r2SCAN run on Mn₅Fe₃ (Cmmm) (remark: metallic, and in good metals electrons carry most of the heat) finished: Pugh's ratio B/G = 1.82, longitudinal wave velocity = 5.36 km/s, transverse sound velocity = 3.02 km/s, Debye sound velocity v_D = 3.36 km/s, Debye characteristic temperature = 429 K, lower limit of lattice thermal conductivity = 1.2 W/m-K
r²SCAN+rVV10 run on Sr5Al2Bi6 (Pbam) finished: average net Bader charge per Sr atom = 1.38 e, average net Bader charge per Al atom = 1.15 e, average net Bader charge per Bi atom = -1.54 e
r2SCAN run on Mg₂Ir₂Al₃ (C2/m) finished: ρλ along the worst axis = 23.2 ×10⁻¹⁶ Ω m²
HSE06 run on Rb₂NaTlP₂ (Ibam) finished: computed minimum direct energy gap = 1.37 eV, computed band gap in the presence of spin-orbit coupling = 1.29 eV, computed minimum vertical band gap in the presence of SOC = 1.36 eV